{"compound": "Ga₂Pt₂Ba", "space_group": "P2₁/c, no. 14", "system": "r2SCAN structure, axes b < c < a", "method": "HSE06", "ρλ (constant λ, from direction-averaged σ) [×10⁻¹⁶ Ω m²]": 33.8}
{"compound": "RhScGe", "space_group": "Pnma, no. 62", "system": "r2SCAN structure, axes b < a < c", "method": "r2SCAN", "ρλ along the a axis at constant λ [×10⁻¹⁶ Ω m²]": 35.4, "b-axis ρ₀λ figure of merit in the constant-mean-free-path approximation [×10⁻¹⁶ Ω m²]": 20.5, "product of bulk resistivity and electron mean free path for current along c, with constant mean free path [×10⁻¹⁶ Ω m²]": 29.0, "ρλ (constant λ, from direction-averaged σ) [×10⁻¹⁶ Ω m²]": 26.9}
{"compound": "fluorite-type Al₂Pt", "space_group": "Fm-3m, no. 225", "method": "RPBE", "remark": "not checked against measurements", "ρ₀ × λ, isotropic constant electron mean free path [×10⁻¹⁶ Ω m²]": 8.42}
{"compound": "B33 NiTi", "space_group": "Cmcm, no. 63", "system": "r2SCAN structure, axes a < c < b", "method": "r2SCAN", "ρλ along the a axis at constant λ [×10⁻¹⁶ Ω m²]": 17.3, "b-axis ρ₀λ figure of merit in the constant-mean-free-path approximation [×10⁻¹⁶ Ω m²]": 27.8, "product of bulk resistivity and electron mean free path for current along c, with constant mean free path [×10⁻¹⁶ Ω m²]": 19.3, "ρλ (constant λ, from direction-averaged σ) [×10⁻¹⁶ Ω m²]": 20.6}
{"compound": "Cd₃Y", "space_group": "Fm-3m, no. 225", "system": "r2SCAN structure", "method": "LAK", "ρ₀ × λ, isotropic constant electron mean free path [×10⁻¹⁶ Ω m²]": 15.6}
{"compound": "ScRuSi", "space_group": "Pnma", "system": "r2SCAN structure, axes b < a < c", "method": "PBEsol", "ρλ along the a axis at constant λ [×10⁻¹⁶ Ω m²]": 23.1, "b-axis ρ₀λ figure of merit in the constant-mean-free-path approximation [×10⁻¹⁶ Ω m²]": 9.97, "product of bulk resistivity and electron mean free path for current along c, with constant mean free path [×10⁻¹⁶ Ω m²]": 13.2, "ρλ (constant λ, from direction-averaged σ) [×10⁻¹⁶ Ω m²]": 13.7}
{"compound": "LiPdAl2", "space_group": "Fm-3m", "system": "r2SCAN structure", "method": "HSE06", "ρ₀ × λ, isotropic constant electron mean free path [×10⁻¹⁶ Ω m²]": 10.8}
{"compound": "Hf2S", "space_group": "P63/mmc", "system": "r2SCAN structure", "method": "HSE06", "ρλ along the a axis at constant λ [×10⁻¹⁶ Ω m²]": 26.3, "product of bulk resistivity and electron mean free path for current along c, with constant mean free path [×10⁻¹⁶ Ω m²]": 28.8, "ρλ (constant λ, from direction-averaged σ) [×10⁻¹⁶ Ω m²]": 27.0}